DFT results

- HfVH4 (R-3m), neutral vanadium vacancy defect (Va_{V}), 24-atom cell: DFT-PBE density of states within about 0.4 eV of the Fermi level 0.417 states/eV per atom, spin polarisation near the Fermi level 11.29 %, net spin moment of the cell 1.413 μB, largest spin moment on one atom 0.479 μB
- Cd2Sn2As3P (C2): DFT-PBEsol volume 27 Å³ per atom
- (10-11) hexagonal-diamond germanium surface, 7.7 Å film, hydrogen-capped: DFT (LDA) electron affinity 3.7 eV
- (100) InGaS2 surface (Pmn2_1), 5.7 Å film: HSE06@PBE electron affinity 4.6 eV
- Zr2Pt3S3Se7 (P3m1), neutral Zr vacancy defect (Vac_{Zr}) (next to 6 Se), 45-atom cell, from the pure elements: DFT (LDA) (remark: doubtful: it includes the strain energy of another functional's geometry) formation energy 7.3 eV
- (001) Ti3Nb2N5 surface (Immm), 15.2 Å film: DFT-PBEsol mean distance to the nearest neighbour 2.083 Å, distance between the film's outermost nuclei 13.59 Å, shortest distance between two atoms 2.042 Å
- MoReS4, neutral Re vacancy in a sheet, 36-atom cell: DFT-PBE work function 4.9 eV
- Hf2N2Se (P-3m1), (10-11) surface, 5.6 Å film: PET-OMat-S (machine-learned potential) surface energy 1.7 J/m²